Computed values

With r2SCAN+rVV10 with HSE06 band edges, we obtain for the orthorhombic Au$_2$O$_3$(100)/zircon-type ZrSiO$_4$(100) interface a barrier height for holes going from the film to the substrate of 1.32 eV and a barrier height for electrons going from the substrate to the film of -2.67 eV.
Calculations on the wurtz-stannite Cu$_2$MgSiS$_4$(010)/chalcopyrite-type CuPN$_2$(110) interface with r2SCAN+rVV10 with HSE06 band edges yield a barrier height for holes going from the film to the substrate of 0.435 eV and a barrier height for electrons going from the substrate to the film of 0.254 eV.